DFT results

r2SCAN+rVV10 gives the band of the scissor of CH2 bonded to C and N (mixed with the antisymmetric deformation of CH3 bonded to N; the higher in wavenumber of 2 such; one mode per cell) at the reacting site before the step O-H* + O-Hf(NEtMe)3* → (O)2Hf(NEtMe)2* + HNEtMe (earlier: Hf(NEtMe)4 binds at O-H and loses NEtMe as HNEtMe) on OH-terminated amorphous SiO2 (4.1 OH nm⁻²) (cell area 1.5 nm²) (remark: one small patch, and a learned potential made the glass) a weight of the assigned motion in the band of 60 %.

r2SCAN+rVV10 gives the band of the rock of SiH3 bonded to Si (mixed with the motion of the slab's own bonds; 4 modes per cell) at the reacting site after the step Si2H6(g) → SiH3* + SiH3* (at the two atoms of one dimer (bare Si and bare Si)) on Si(001)-(2×1):H surface (termination intact outside the sites involved) (cell area 2.4 nm²) (remark: the product may have lower forms) a weight of the assigned motion in the band of 80 %.

r2SCAN+rVV10 predicts that the band of the rock of CH3 bonded to Si (the 3rd highest in wavenumber of 3 such; 2 modes per cell) at the reacting site after the step N-H* + SiMe3Cl → N-SiMe2Cl* + CH4 on β-Si3N4(0001) with NH2 and NH coverages of 6.0 and 6.0 nm⁻² (cell area 1.5 nm²) (remark: the product may have lower forms) has a weight of the assigned motion in the band of 41 %.

r2SCAN+rVV10 predicts that the band of the skeletal bend at Hf bonded to F and six O (mixed with the Hf-O stretch of OH bonded to two Hf; skeletal bend at OH bonded to two Hf; the 4th highest in wavenumber of 4 such; one mode per cell) at the reacting site after the step O-H* + WF6 → O-WF5* + HF on HfO2(-111) (monoclinic, hydroxylated, terminal OH 2.3/nm², bridging OH 2.3/nm²) (cell area 1.3 nm²) (remark: the product may have lower forms; less sure, as it couples to atoms that were held) has a weight of the assigned motion in the band of 31 %.

r2SCAN+rVV10 predicts that the band of the Al-O stretch of OH bonded to two Al (mixed with the motion of the slab's own bonds; 2 modes per cell) at the reacting site after the step O-H* + O-HfCl3* → (O)2HfCl2* + HCl (earlier: HfCl4 binds at O-H and loses Cl as HCl) on OH-terminated α-Al2O3(0001) with 15.3 bridging OH nm⁻² (cell area 1.4 nm²) (remark: the product may have lower forms; less sure, as it couples to atoms that were held) has a weight of the assigned motion in the band of 47 %.

r2SCAN+rVV10 gives the band of the rock of CH3 bonded to N (the highest in wavenumber of 3 such; one mode per cell) at the reacting site after the step Ge-H* + SiMe3(NMe2) → Ge-NMe2* + SiHMe3 on Ge(100)-(2×1):H with one H bonded to each Ge of every dimer (cell area 1.3 nm²) (remark: the product may have lower forms) a weight of the assigned motion in the band of 72 %.